Calculations on the reaction Si-O + H2 → Si-H + H-O of one molecule with one Si-O bond in organosilicate glass (SiCOH) with two methyl groups to three Si (modelled as Si27C18O45H54) (at one 1.64 Å bond picked as typical, with the attacked Si bonded to 3 O and 1 C, and the leaving O to 2 Si at an angle of 134° to the bond) with transition-state theory on r2SCAN+rVV10 (remark: not checked against measurements; the glass is a bond-switching model; no tunnelling or back reaction) yield a log10 of the attempt frequency in s⁻¹ at 900 °C, including the zero-point energy factor of 10.0.